Simulation summary

revTPSS predicts that Nb3S (space group Pm-3n) has a N(E) within ~0.4 eV of E_F of 0.552 states/eV per atom.
DFT-PBEsol predicts that Ni4Au2CuAgPb8 (space group C2/m) has a N(E) within ~0.4 eV of E_F of 0.553 states/eV per atom, a highest Γ-point phonon frequency of the simulation cell of 205.5 cm^-1 and a mixing enthalpy with respect to P2/m Ni2AuAgPb4 and P2/m Ni2AuCuPb4 of 2.005 meV/atom.